O vacancy–F complex in the interface region of SiO2 on Si(001), model no. 3, depth in a-SiO2 = 5.6 Å, relative to interface 1; HISS (remark: one site in one model; includes a wider rearrangement of the stack; not checked against measurements); F binding energy at fixed charge state q = +1 (free-atom reference, positive = bound) 7.25 eV; Eb vs. free F atom (EF = EV of Si, positive if bound) 5.89 eV
reaction Ni(Me-amd)* → Ni(CH3NC(CH3)NCH2)* + H* on Al-terminated Ni2Al3(10-11), Me-amd: N,N'-dimethylacetamidinate; rev-vdW-DF2 (remark: this method missed its lab check; the barrier may be too low, as DFT didn't follow the whole path); transition-state energy relative to the adsorbed reactant 0.66 eV
6-fold site of α-AlF3(01-12), ligand transfer F* + HI → I* + HF, which hands I to a top Al atom (originally bonded to 6 F), simulation cell with a 1.92 nm² cross-section parallel to the surface; ωB97M-V//r2SCAN+rVV10 (remark: not checked against measurements); E_ads before reaction (negative = bound) -0.80 eV; E_rxn, isolated reactants to isolated products 0.45 eV; energy of reaction from the isolated reactants to the adsorbed products, without desorption -1.02 eV; energy change on desorption of the gaseous product 1.47 eV
beta-Si3N4, C_N-Si_N associate, charge -1, spin 1/2, on the N site with 3 Si at a mean 1.73 Å and the N site with 3 Si at a mean 1.73 Å, about C1 symmetry, nucleus: N with 3 Si at 1.71 to 1.75 Å, 1.75 Å from the atom with the most spin; HSE06 (remark: this charge is never the stable one); ¹⁴N isotropic hyperfine coupling constant 44.7 MHz; ¹⁴N anisotropic hyperfine constant b (A∥ = a + 2b) 2.03 MHz; ¹⁴N NQCC -2.03 MHz; ηQ 0.28; Voronoi spin population of the atom 0.055 electrons; PAW-sphere s spin population of the atom 0.014 electrons
rock-salt PbSe, point defect Be_Pb; HSE06; r_min(Be–Se), charge state q = 0 2.16 angstrom; distance of the Be atom from the lattice site, charge 0 1.29 angstrom
O3 on H-terminated GaN(0001) with 0.75 ML H relative to the top-layer Ga atoms, molecular adsorption, coverage 0.95 nm⁻²; r2SCAN+rVV10 (remark: the gap nearly closes, so it's sensitive to the cell and method; the slab has an unscreened polarization field; at best metastable, as a reacted form is lower in r2SCAN+rVV10; a bond of the surface opens); adsorbate net charge from Bader analysis -0.74 e; adsorption-induced vacuum level shift 0.29 eV; absolute Hirshfeld spin moment of the adsorbate 0.89 μ_B
cubic ZnS, gallium diffusing interstitially, path: the lowest for long-range travel, charge +3; PBEsol (remark: not checked against measurements); migration energy barrier 1.90 eV
GaF3(01-12) with a single GaF3 unit added, ligand transfer F* + Hacac → acac* + HF, which hands acac to the added Ga atom (originally bonded to 6 F), simulation cell with a 2.01 nm² cross-section parallel to the surface; r2SCAN+rVV10 (remark: not checked against measurements; the product has a lower form); E_rxn, isolated reactants to isolated products -0.58 eV; energy change on desorption of the gaseous product 0.35 eV
amorphous In-Ga-Zn oxide (In:Ga:Zn = 3:2:1), Ga atom (bonded to 3 O and 1 H; to 4 O without the defect; 1.68 Å from the defect) at an O vacancy holding one H (charge -1; as H on metal; the missing O was bonded to 2 In and 2 Ga; nearest metals Ga at 1.7 Å, Ga at 1.9 Å, In at 2.9 Å, In at 3.4 Å and In at 3.4 Å); r2SCAN (remark: such values missed their lab check; a learned potential made the glass; it may ionize in a larger cell; metals trap two of the electrons, and in HSE06 such forms are almost never as stable as charge +1; includes a lasting rearrangement of the glass); C_Q(⁷¹Ga) -23.4 MHz; asymmetry parameter η of the electric field gradient tensor 0.60
IrAl (space group Pm-3m), Cd migration by the vacancy mechanism, on Ir's site, paired with a vacancy of Ir; RPBE on r2SCAN geometries (remark: not checked against measurements; an upper bound; activation energies built on it missed their lab check); 3D migration barrier 4.23 eV; highest transition-state energy among the impurity hops, referenced to the ground-state impurity–vacancy complex 1.12 eV
polar orthorhombic (Pca21) Hf0.5Zr0.5O2 with Ga on 6.25% of the cation sites and P on 6.25% of the cation sites, fully relaxed, one Hf14Zr14Ga2P2O64 special quasirandom structure (SQS), single-domain, x_1 along the long axis and x_3 along P, with P referenced to fluorite; r2SCAN+rVV10; frozen-ion elastic constant C33 426 GPa
free-standing (100) slab of polar orthorhombic (Pca21) Hf0.5Zr0.5O2 with 6 cation layers, polar axis along c, alternating Hf and Zr planes, 2 HCl adsorbed per 26 Å² surface cell on each side; r2SCAN+rVV10 (remark: not checked against measurements; the bare film is only metastable; sensitive to the arrangement of H); ionisation potential shift relative to the clean slab (measured from the bulk valence band maximum, averaged over the two faces) 0.93 eV